First-principles data

[r²SCAN+rVV10] monoclinic TaNb₂Mo₂W₆ in #8 (remark: doubtful: it includes the strain energy of another functional's geometry): enthalpy of formation = -0.08 eV per atom
[MVS] (010)-oriented monoclinic Rh₅Sn surface in #12, 7.8 Å film: vacuum work function = 4.88 eV